DFT results

With EAM (force field), we obtain for TaTi2Co9 (P-3m1) (remark: doubtful: the cell and its end members may not have kept one structure) an enthalpy of mixing ΔH$_{mix}$ from the Pm$\bar{3}$m end members TiCo$_3$ and TaCo$_3$ of 0.494 meV atom⁻¹.